DFT results

- BaMnS3 [Pnma]: r²SCAN shifted to the HSE06 gap refractive index at long wavelengths 3.05, electronic permittivity 9.32, refractive index at 589 nm 3.46, birefringence at long wavelengths 0.356, birefringence at 589 nm 0.754, onset of direct absorption at 1 per μm 1.26 eV
- Ba2RhRuO6 [C2/m]: r²SCAN shifted to the HSE06 gap refractive index at long wavelengths 2.75, electronic permittivity 7.58, refractive index at 589 nm 3.12, birefringence at long wavelengths 0.488, birefringence at 589 nm 0.165, onset of direct absorption at 1 per μm 1.55 eV
- Ge4Te3Se [R3m]: r²SCAN+rVV10 shifted to the HSE06 gap refractive index at long wavelengths 5.83, electronic permittivity 34.0, refractive index at 589 nm 4.81, birefringence at long wavelengths 0.471, birefringence at 589 nm 0.502, onset of direct absorption at 1 per μm 0.57 eV
- Na2MnCl5 [Cmcm]: r²SCAN+U+rVV10 shifted to the HSE06 gap refractive index at long wavelengths 1.77, electronic permittivity 3.14, refractive index at 589 nm 1.88, birefringence at long wavelengths 0.226, birefringence at 589 nm 0.348, onset of direct absorption at 1 per μm 2.68 eV
- K2SrZn2O4 [C2/m]: r²SCAN shifted to the HSE06 gap refractive index at long wavelengths 1.76, electronic permittivity 3.08, refractive index at 589 nm 1.80, birefringence at long wavelengths 0.100, birefringence at 589 nm 0.111, Abbe number 25
- Na2LiMnBr6 [P1]: r²SCAN+U+rVV10 shifted to the HSE06 gap refractive index at long wavelengths 2.25, electronic permittivity 5.05, refractive index at 589 nm 1.79, birefringence at long wavelengths 0.623, birefringence at 589 nm 0.929, onset of direct absorption at 1 per μm 1.18 eV
- CmBr4 [P-1]: r²SCAN+rVV10 shifted to the HSE06 gap refractive index at long wavelengths 2.16, electronic permittivity 4.66, refractive index at 589 nm 2.32, birefringence at long wavelengths 0.626, birefringence at 589 nm 0.905, onset of direct absorption at 1 per μm 3.18 eV
- Li3Mn4PaO12 [Im-3]: r²SCAN+U shifted to the HSE06 gap refractive index at long wavelengths 2.69, electronic permittivity 7.21, refractive index at 589 nm 3.08, onset of direct absorption at 1 per μm 2.29 eV, calculated onset above band gap 0.11 eV, onset of direct absorption at 10 per μm 2.42 eV
- Rb2Pu3O8(SeO3)2 [P-1]: r²SCAN shifted to the HSE06 gap refractive index at long wavelengths 1.89, electronic permittivity 3.56, refractive index at 589 nm 1.96, birefringence at long wavelengths 0.107, birefringence at 589 nm 0.132, Abbe number 11
- monoclinic KPb2Br5: r²SCAN+rVV10 shifted to the HSE06 gap refractive index at long wavelengths 2.18, electronic permittivity 4.75, refractive index at 589 nm 2.28, birefringence at long wavelengths 0.023, birefringence at 589 nm 0.024, Abbe number 16 [measured: refractive index 2.189 (monoclinic, at 630 nm, least principal value)]
- Ag2BeBr4 [I-42m]: r²SCAN+rVV10 shifted to the HSE06 gap refractive index at long wavelengths 1.89, electronic permittivity 3.56, refractive index at 589 nm 1.93, birefringence at long wavelengths 0.018, birefringence at 589 nm 0.020, Abbe number 27
- Ac2O2(CO3) [Cmcm]: r²SCAN shifted to the HSE06 gap refractive index at long wavelengths 1.82, electronic permittivity 3.32, refractive index at 589 nm 1.85, birefringence at long wavelengths 0.073, birefringence at 589 nm 0.077, Abbe number 50
- MgCd2TeO6 [P2_1/c]: r²SCAN shifted to the HSE06 gap refractive index at long wavelengths 1.95, electronic permittivity 3.80, refractive index at 589 nm 1.99, birefringence at long wavelengths 0.011, birefringence at 589 nm 0.011, Abbe number 35
- ZnInCl3 [Cc]: r²SCAN+rVV10 shifted to the HSE06 gap refractive index at long wavelengths 1.92, electronic permittivity 3.69, refractive index at 589 nm 1.98, birefringence at long wavelengths 0.053, birefringence at 589 nm 0.057, Abbe number 20
- Y2GeBr2 [P-3m1]: r²SCAN+rVV10 shifted to the HSE06 gap refractive index at long wavelengths 3.26, electronic permittivity 10.6, refractive index at 589 nm 2.48, birefringence at long wavelengths 0.860, birefringence at 589 nm 0.813, onset of direct absorption at 1 per μm 0.97 eV
- Rb2VBr6 [Immm]: r²SCAN+U+rVV10 shifted to the HSE06 gap refractive index at long wavelengths 2.14, electronic permittivity 4.58, refractive index at 589 nm 2.95, birefringence at long wavelengths 0.117, birefringence at 589 nm 0.156, onset of direct absorption at 1 per μm 1.81 eV
- BaB4Se7 [Pmn2_1]: r²SCAN shifted to the HSE06 gap refractive index at long wavelengths 2.60, electronic permittivity 6.75, refractive index at 589 nm 2.75, birefringence at long wavelengths 0.044, birefringence at 589 nm 0.064, Abbe number 14
- CsPbVS4 [P2_1/m]: r²SCAN+rVV10 shifted to the HSE06 gap refractive index at long wavelengths 2.48, electronic permittivity 6.14, refractive index at 589 nm 2.75, birefringence at long wavelengths 0.215, birefringence at 589 nm 0.363, onset of direct absorption at 1 per μm 2.65 eV
- RbCoAsCl6 [C2]: r²SCAN+U+rVV10 shifted to the HSE06 gap refractive index at long wavelengths 1.89, electronic permittivity 3.58, refractive index at 589 nm 1.95, birefringence at long wavelengths 0.045, birefringence at 589 nm 0.056, Abbe number 19
- SrPaBr6 [C2/c]: r²SCAN+rVV10 shifted to the HSE06 gap refractive index at long wavelengths 1.73, electronic permittivity 3.01, refractive index at 589 nm 1.76, birefringence at long wavelengths 0.020, birefringence at 589 nm 0.021, Abbe number 37
- C5H3NI2 [Fmm2]: r²SCAN+rVV10 shifted to the HSE06 gap refractive index at long wavelengths 1.96, electronic permittivity 3.85, refractive index at 589 nm 2.03, birefringence at long wavelengths 0.484, birefringence at 589 nm 0.546, Abbe number 20
- RbBr2F11 [I4/mcm]: r²SCAN shifted to the HSE06 gap refractive index at long wavelengths 1.61, electronic permittivity 2.58, refractive index at 589 nm 1.65, birefringence at long wavelengths 0.033, birefringence at 589 nm 0.052, Abbe number 19
- Ag2S2O7 [C2/m]: r²SCAN shifted to the HSE06 gap refractive index at long wavelengths 1.70, electronic permittivity 2.89, refractive index at 589 nm 1.72, birefringence at long wavelengths 0.010, birefringence at 589 nm 0.011, Abbe number 54
- FrAuBr3 [I4/mmm]: r²SCAN+rVV10 shifted to the HSE06 gap refractive index at long wavelengths 3.14, electronic permittivity 9.87, birefringence at long wavelengths 1.440, birefringence at 589 nm 0.991, onset of direct absorption at 1 per μm 0.91 eV, calculated onset above band gap 0.04 eV
- MgGaBO4 [Cmcm]: r²SCAN shifted to the HSE06 gap refractive index at long wavelengths 1.75, electronic permittivity 3.08, refractive index at 589 nm 1.77, birefringence at long wavelengths 0.079, birefringence at 589 nm 0.083, Abbe number 64
- FeOF [Pmc21]: r²SCAN+U shifted to the HSE06 gap refractive index at long wavelengths 1.99, electronic permittivity 3.95, refractive index at 589 nm 2.07, birefringence at long wavelengths 0.100, birefringence at 589 nm 0.115, Abbe number 15
- Li4CaN2 [I41/amd]: r²SCAN shifted to the HSE06 gap refractive index at long wavelengths 2.24, electronic permittivity 5.02, refractive index at 589 nm 2.49, birefringence at long wavelengths 0.034, birefringence at 589 nm 0.078, onset of direct absorption at 1 per μm 2.48 eV
- Ga2TiF6 [C2/m]: r²SCAN+U+rVV10 shifted to the HSE06 gap refractive index at long wavelengths 1.87, electronic permittivity 3.49, refractive index at 589 nm 1.95, birefringence at long wavelengths 0.176, birefringence at 589 nm 0.250, Abbe number 12
- LiNiAcF6 [P312]: r²SCAN+U shifted to the HSE06 gap refractive index at long wavelengths 1.51, electronic permittivity 2.27, refractive index at 589 nm 1.52, birefringence at long wavelengths 0.009, birefringence at 589 nm 0.009, Abbe number 87
- CuVS2 [R3m]: r²SCAN shifted to the HSE06 gap refractive index at long wavelengths 3.73, electronic permittivity 13.9, refractive index at 589 nm 3.58, birefringence at long wavelengths 0.485, birefringence at 589 nm 0.763, onset of direct absorption at 1 per μm 1.44 eV
- La3InSe6 [Cmc2_1]: r²SCAN+rVV10 shifted to the HSE06 gap refractive index at long wavelengths 2.58, electronic permittivity 6.65, refractive index at 589 nm 2.80, birefringence at long wavelengths 0.083, birefringence at 589 nm 0.108, onset of direct absorption at 1 per μm 2.73 eV
- KCoZrS3 [Cmcm]: r²SCAN shifted to the HSE06 gap refractive index at long wavelengths 2.90, electronic permittivity 8.43, refractive index at 589 nm 2.95, birefringence at long wavelengths 0.904, birefringence at 589 nm 0.779, onset of direct absorption at 1 per μm 1.36 eV